Simulation summary

MnInF₆ (manganese indium fluoride) (R3̄m) by DFT-PBEsol (remark: without LO-TO splitting) -> highest optical phonon frequency at Γ 596 cm^-1
Li₂GeBr₄ (I4/mmm) by DFT (r2SCAN) -> V/N 29 Å3/atom
Zr₅C₄O (Immm) by SevenNet-0 (machine-learned potential) -> V/N 13 Å3/atom
intermetallic NbMo (Pm3̄m) by AM05 (remark: without LO-TO splitting) -> highest optical phonon frequency at Γ 261 cm^-1
intermetallic RhNi₂Sn (P4/mmm) by PBEsol+SOC -> DOS near E_F (about ±0.2 eV) 1.091 states/eV per atom, largest atomic spin magnetic moment 0.184 Bohr magnetons, magnitude of the largest atomic orbital magnetic moment 0.016 Bohr magnetons
Ag₂ZnSiSTe₃ (Cm) by PET-MAD-S 1.6 (machine-learned potential) -> V/N 27 Å3/atom
Al4ZrGeS10 (Amm2) by DSH -> computed band gap E_g 1.5 eV
intermetallic PdSn₃ (Pmmn), +1% equibiaxial strain in (001) by DFT-PBEsol -> elastic strain energy 0.857 meV/atom, average of the two in-plane principal stresses (tension taken as positive) 0.633 GPa
YFe₂Ge₂ (yttrium iron germanide) (I4/mmm), +2.25% equibiaxial strain in (001) by DFT-PBEsol -> DOS near E_F (about ±0.2 eV) 0.955 states/eV per atom, largest atomic spin magnetic moment 0.001 Bohr magnetons, elastic strain energy 5.726 meV/atom
LaAgSeTe (R-3m) by MACE-MPA-0+D3(BJ) (machine-learned potential) -> V/N 29 Å3/atom
intermetallic Co₉ZnGa₂ (P4/mmm), pressurized to 8 GPa by DFT-PBEsol -> unit cell dimension a 3.494 Å, unit-cell parameter c 10.46 Å, density ρ 9.559 g cm⁻³, average distance from each atom to its closest neighbor 2.464 Å, d_min(Zn–first shell) 2.461 Å, largest Zn–ligand distance in the first coordination shell 2.471 Å
Fe6C3N2 (R-3m), on the lattice of Al6C3N2 by vdW-DF-cx -> DOS near E_F (about ±0.4 eV) 1.125 states/eV per atom, spin polarization P close to the Fermi level -32.79 %, largest atomic spin magnetic moment 2.109 Bohr magnetons